3C-carborundum, Sb-for-C substitution (SbC), q = +1, defect density 1×10²⁰ cm⁻³, RTA at 300 K, without phonon-carrier scattering by PBEsol (partly with r2SCAN force constants) + T-matrix and Boltzmann transport (remark: the same calculation in r2SCAN missed its lab check on dopants that give free carriers; the defect's scattering is probably a little low; may not be converged in the phonon mesh) -> cut-off frequency below which phonon modes account for 50% of the lattice heat conduction 2.9 THz, MFP at the 50% point of the phonon thermal conductivity accumulation function 240 nm